First-principles data

## ZnIr2Sc4 in R-3m
r²SCAN results
density of states at the Fermi level with spin-orbit coupling: 0.64 per eV per atom
spin-orbit-corrected cohesive energy E_coh: 5.13 eV atom⁻¹

## Zn8Au3Sr3 in C2/m
r²SCAN results
density of states at the Fermi level with spin-orbit coupling: 0.40 per eV per atom